Calculated properties

Task: estimate the DD-r²SCAN result for a niobium atom occupying a hafnium lattice site complexed with an oxygen vacancy in monoclinic hafnia (space group #14) (O site in a shell of 3 Hf, mean radius 2.08 Å, charge states -2 and -3 with net moments of 1 μB and 2 μB respectively, the -2 state being metastable) (remark: a lower electronic state was found; the spin is unsure).
Answer: E(2−/3−) - E_VBM 5.71 eV and E_CBM - E(2−/3−) 0.87 eV

Task: estimate the r2SCAN result for a copper atom occupying a silicon lattice site in 4H-silicon carbide (h configuration on the Si sublattice, M(q = -2) = 1 μ_B, M(q = -3) = 0 μ_B) (remark: this method missed its lab check).
Answer: E(2−/3−) - E_VBM 2.36 eV and E_CBM - E(2−/3−) 0.25 eV

Q: What does r2SCAN give for an arsenic atom occupying a silicon lattice site in β-silicon nitride (μ_tot(q = -2) = 1 μB, μ_tot(q = -3) = 0 μB) (remark: it has rearranged away from the named sites; one charge is never the lowest (negative U); this method missed its lab check)?
A: The E(2−/3−) - E_VBM is 4.18 eV and the E_CBM - E(2−/3−) is 0.81 eV.